* zinc blende aluminium arsenide(1 1 0), 8.1 Å thick film: BLYP (remark: doubtful: it includes the strain energy of another functional's geometry) surface energy γ 0.6 J m-2
* CuPt-ordered In$_{0.5}$Ga$_{0.5}$As(11$\bar{2}$0) (R3m), 6.3 Å thick film: PET-OMAD-S (machine-learned potential) surface energy γ 0.6 J m-2